crystal; symmetry; measured; method; result
bismuthinite (Bi2S3); Pnma; bulk modulus 36.6 GPa; optB86b-vdW; incompressibility 38 GPa
NaSi3BO8; P-1; -; rev-vdW-DF2; heat of formation -2.7 eV/atom
skutterudite iridium triarsenide; -; -; vdW-DF2; "C33 193 GPa; C44 64.9 GPa; C66 64.9 GPa"
marcasite-type RuP2; Pnnm; -; r²SCAN+rVV10; binding energy per atom relative to free atoms 5.30 eV/atom